H2O on clean Cu(111), associative (non-dissociative) adsorption at 1.14 nm⁻² by r2SCAN+rVV10 => closest bonding distance of adsorbate O to surface Cu 2.21 Å, largest change in O–H bond distance upon adsorption 0.007 Å